DFT results

Calculations on A15 niobium-three-tin (No. 223) with rSCAN yield a density of electronic states g(E) within roughly 0.2 eV on either side of the Fermi level of 1.440 states/eV per atom.
With r2SCAN meta-GGA, we obtain for Na2AgBiS4 (P2) a density of electronic states g(E) within roughly 0.4 eV on either side of the Fermi level of 0.368 states/eV per atom and a total-energy difference E − E(ordered I-4) of -71.58 meV atom⁻¹.
With DFT (PBEsol), we obtain for Rb3RhH6 (rubidium rhodium hydride) (No. 225) an ε(0) of 8.2.
Calculations on Sr2CuF6 (strontium copper fluoride) (No. 64) with r2SCANh yield a net spin moment of 0.11 μB/atom.
Calculations on the Sc-Pd-Pt-Ga compound Sc4PdPt2Ga (No. 166) (uniaxially strained by -1.5% along [0001]) with r2SCAN meta-GGA yield an a of 4.690 Å, a c-axis length of 22.54 Å, a crystallographic density D_x of 8.657 g/cm³, a mean nearest-neighbor separation of 2.806 Å, a shortest Sc–neighbor distance in the first coordination shell of 2.768 Å and a longest Sc bond length in the first coordination shell of 3.292 Å.
With DFT (PBEsol), we obtain for SrMgZnSi2 (strontium magnesium zinc silicide) (No. 82) a formation energy of -0.34 eV atom⁻¹.
Calculations on ordered Cd0.2Zn0.8S0.4Se0.6 (No. 160) with optPBE-vdW yield an electron effective mass of 0.11 m₀.
With DFT-LDA, we obtain for the Cr-Pt-Cu compound CrPt6Cu (No. 225) (under 4 GPa pressure) a density of electronic states g(E) within roughly 0.2 eV on either side of the Fermi level of 1.081 states/eV per atom, a spin polarisation of the electronic states near the Fermi level of 22.34 % and a maximum site-projected spin moment of 2.380 μB.